Q: What does r²SCAN give for the point defect As_{S} (next to 1 Cd and 3 Hg) in ordered Cd0.5Hg0.5S [R3m] (1/14 substitution)?
A: The energy of substitution is 1.70 eV.

Task: estimate the PET-OMat-S (machine-learned potential) result for the neutral point defect Cs_{Rb} in ordered Cs0.25Rb0.75H [Pm-3m] (32-atom cell, chemical potentials of the pure elements).
Answer: E_form -0.02 eV